DFT results

compound	space group	case	theory	remark	result
Ge	-	substitutional I atom (I_Ge), charge +1, no free-carrier scattering	PBEsol (partly with r²SCAN force constants) + T-matrix and Boltzmann transport	the same calculation in r2SCAN missed its lab check on dopants that give free carriers; rough, as its electronic state depends on the k-points; the host's gap nearly or wholly closes in this functional; the force constants are rough	number density of defects degrading the 300 K lattice thermal conductivity by 10% 3.8e+18 per cm³; number density of defects degrading the 300 K lattice thermal conductivity by 50% 7.5e+19 per cm³
beta-Si3N4	-	interstitial Fe (Fe_i), neutral, 2 unpaired electrons, averaged over directions	PBEsol (partly with r²SCAN force constants) + T-matrix and Boltzmann transport	the same calculation in r2SCAN missed its lab check; leaves out scattering by the defect's spin or reorientation; may not be converged in the phonon mesh; this method makes the pure crystal's conductivity far too high; a defect's relative effect may be much too large; rough, as an atom is too loosely held to be harmonic	number density of defects degrading the 300 K lattice thermal conductivity by 10% 9.5e+18 per cm³; number density of defects degrading the 300 K lattice thermal conductivity by 50% 1.6e+20 per cm³
ZnInGaO4	R3m	Hf substituting for In (Hf_In), ordered model, charge +1, no free-carrier scattering, averaged over directions	r²SCAN + T-matrix and Boltzmann transport	this method missed its lab check on dopants that give free carriers; the defect's scattering is probably a little low; the real, disordered material conducts heat much less well	number density of defects degrading the 300 K lattice thermal conductivity by 10% 8.3e+19 per cm³